First-principles data

crystal  space group  system  method  remark  charge-state transition level (+/0) referenced to the VBM [eV]  charge-state transition level (+/0) under the CBM [eV]
diamond cubic Si  Fd$\bar{3}$m, #227  Va$_{Si}$-Ga$_{Si}$ complex, net spin 0 μB at charge +1 and 1 μB at charge 0  HISS  this method missed its lab check  0.39  1.03